Computed values

Within HSEsol, trigonal Nb6Si3S3Te2Se (P31m) is found to have a calculated electronic band gap of 0.00 eV.
A nanosheet of monoclinic BiSb2GaSe6 (Cm) (2L) was studied in HSE06 (remark: doubtful), where its ionization potential (IP) equals 5.88 eV.
Within BEEF-vdW, the (10-10) surface of ZrAuIn (P-62m) (12.4 Å film) is found to have a calculated electronic band gap of 0.00 eV.
Within PBEsol, the tetragonal BaCa (001) surface (P4/nmm) (9.0 Å thick layer) is found to have a surface energy of 0.37 J/m².
Au substituting for Zn in Ti5ZnGa2 (C2/m) (1 in 4) was studied in PET-OMAD-S (machine-learned potential), where its substitution energy equals -0.60 eV.
Within r2SCAN+D3(BJ), a Na-for-Sb substitution (5-fold site) in monoclinic Sb2AsS2 (C2/m) (site fraction 1/12) is found to have a unit-cell parameter a of 10.92 Å, a b-axis lattice constant of 3.954 Å, a length of lattice vector c of 12.38 Å, a ⟨d⟩ from the doped site to its 5 NNs of 2.875 Å and a relative change in volume per atom of -0.467 %.
the orthorhombic lanthanum orthoniobate (010) surface (Cmc21) (14.6 Å thick layer) was studied in r2SCAN+D3(BJ), where its surface energy equals 0.94 J/m².
A Cu-for-Ir substitution (site 2 of 5) in trigonal Ru9Ir5 (P3m1) (dopant: Cu, 20%) was studied in vdW-DF-C09, where its N(E) within ~0.4 eV of EF equals 0.867 states/eV per atom.
Neutral Au on the Sn site (next to 2 Sn) in triclinic Sr3AuSn3 (P-1) (28-atom host supercell, chemical potentials taken from the elemental phases) was studied in HSE06 (remark: doubtful: it includes the strain energy of another functional's geometry), where its ΔEf equals 0.49 eV.
the cubic Sr2PdAg (110) surface (Fm-3m) (5.3 Å thick layer) was studied in rev-vdW-DF2, where its calculated electronic band gap equals 0.00 eV.
Within MACE-MPA-0 (machine-learned potential), the neutral O self-interstitial in rhombohedral LiIrBi2O6 (R3) (30-atom host supercell, chemical potentials taken from the elemental phases) is found to have a ΔEf of 0.70 eV.
Within rVV10, a nanosheet of monoclinic Sb2SeTe2 (P2/m) (3L) is found to have an energy of cleavage of 0.42 J/m².
A neutral Ga monovacancy (site 1 of 2) in orthorhombic Ga3AlSb4 (C2221) (32-atom host supercell, chemical potentials taken from the elemental phases) was studied in SCAN+rVV10 (remark: doubtful: it includes the strain energy of another functional's geometry), where its ΔEf equals 2.61 eV.
Within r2SCAN, monoclinic PdPtSi2S6 (Cm) (remark: doubtful: it includes the strain energy of another functional's geometry) is found to have a ΔE_mix vs. C2/m PdSiS3 and C2/m PtSiS3 of -0.917 meV atom⁻¹.
orthorhombic Ga2TeSe (Pnma) was studied in TASK, where its hole conductivity effective mass (directional harmonic mean) equals 0.393 m_0.
cubic HfZr3Co4Ni4In4 (P-43m) was studied in PBEsol, where its net spin moment equals 0.19 μB/atom.
A Fe-for-In substitution (next to 2 N) in orthorhombic In5NAs4 (Imm2) (site fraction 1/15) was studied in BEEF-vdW (remark: doubtful: it includes the strain energy of another functional's geometry), where its substitution energy equals 1.54 eV.
Within WC, orthorhombic BaLaNO (Pmc21) (remark: doubtful: it includes the strain energy of another functional's geometry) is found to have an enthalpy of formation of -2.09 eV/atom.
Within optPBE-vdW, a Cl-for-Se substitution (site 1 of 2) in trigonal Ge3Se2Te (P3m1) (site fraction 1/8) is found to have a calculated widest band gap in the vicinity of the Fermi level of 0.521 eV and a calculated HOMO-LUMO gap of 0.000 eV.
Within r2SCAN+rVV10, a nanosheet of rhombohedral PbBi2S4 (R-3m) (1 ML) is found to have an energy of cleavage of 0.28 J/m².
Within PBEsol, the monoclinic AgAuTe (001) surface (C2/m) (22.2 Å thick layer) is found to have an E_vac − EF of 4.88 eV.
K3NiO2 (P42/mnm) was studied in r2SCAN, where its net spin moment equals 0.17 μB/atom.
Within WC, the tetragonal vanadium digermanide (100) surface (I4/mmm) (9.7 Å thick layer) (remark: doubtful: it includes the strain energy of another functional's geometry) is found to have a surface energy of 2.01 J/m².
Within HSE06, tetragonal PdCu19 (P4/mmm) is found to have an enthalpy of formation of -0.03 eV/atom.
the monoclinic FePd6Zn5 (100) surface (C2/m) (13.0 Å thick layer) was studied in BEEF-vdW, where its net spin moment equals 0.29 μB/atom.
The (110) surface of Sc3AgIn2 (P4/mmm) (7.1 Å film) was studied in r2SCAN+SOC, where its surface energy equals 1.13 J/m².
A Ta-for-Zr substitution in monoclinic AgFeZr2F11 (C2/m) (site fraction 1/4) was studied in PBEsol, where its calculated widest band gap in the vicinity of the Fermi level equals 1.801 eV and its calculated HOMO-LUMO gap equals 0.079 eV.
Within r2SCAN, tetragonal LaLuB4C4 (P4/m) is found to have a N(E) within ~0.4 eV of EF of 0.175 states/eV per atom and a ΔE_mix vs. P4/mbm LuB2C2 and P4/mbm LaB2C2 of 33.77 meV atom⁻¹.
Within PBEsol, orthorhombic Ta8CaPd7 (Amm2) (two widely spaced dopants) is found to have a N(E) within ~0.4 eV of EF of 0.799 states/eV per atom and a pair binding energy (negative = bound) of -0.527 eV.
A neutral Rh monovacancy (next to 3 Cu and 9 Rh) in hexagonal Rh3Cu (P-6m2) (36-atom cell, Cu-rich growth conditions) was studied in vdW-DF3-opt1 (remark: doubtful: it includes the strain energy of another functional's geometry), where its ΔEf equals 1.90 eV.
Within HLE17, orthorhombic TiV3O8 (C222) is found to have a N(E) within ~0.4 eV of EF of 0.371 states/eV per atom, a spin polarisation of the electronic states near the Fermi level of 100 % and a max. atomic spin moment ms of 1.320 μB.
Within PBEsol, orthorhombic Ni5Si2 (Cccm) (remark: doubtful: it relaxed to a cell whose proportions differ from the given one's by over 8%) is found to have a N(E) within ~0.4 eV of EF of 0.609 states/eV per atom.